DFT results

r2SCAN+rVV10 gives a KScSe4(001) slab [#125] (remark: may be polar) a γ_surf of 0.9 J/m^2.